Computed values

## a Si dangling bond (backed by two Si and one O) with added S near the interface of HfO2/SiO2 on Si(001), 0.5 Å into the Si from interface 4, the lower (001) face of Si against SiO2
TASK results
remark: one site in one model; shallow levels aren't counted; a lower structure may be missing; its depth differs with its charge
charge state of lowest formation energy over the whole Si band gap: -1 e